Simulation summary

| Compound | System | Method | Remark | Lowest harmonic normal-mode frequency within the band [cm^-1] | Highest harmonic frequency in the band [cm^-1] |
|---|---|---|---|---|---|
| α-cristobalite SiO2(101) with 4.9 single silanols per nm² | band of the symmetric C-H stretch of CH3 bonded to N (5 modes per cell) at the reacting site after the step La-O-H* + Hf(NMe2)4 → La-O-Hf(NMe2)3* + HNMe2 (earlier: LaCp3 binds at O-H and loses Cp as CpH, then H2O replaces the grafted group's Cp with OH, releasing CpH (twice)), 1.6 nm² cell | r2SCAN+rVV10 | such values missed their lab check in r2SCAN+rVV10; other bonds also changed, which the equation doesn't show; the product may have lower forms | 2917 | 2935 |